| Compound | Symmetry | Functional | Cohesive energy correction ΔE_coh from AFQMC [eV/atom] |
|---|---|---|---|
| CsZnN | Cmcm | AFQMC on cohesion (against r²SCAN) | -0.06 |
| Mg₂TeO₅ | C2/c | AFQMC on cohesion (against r²SCAN) | -0.05 |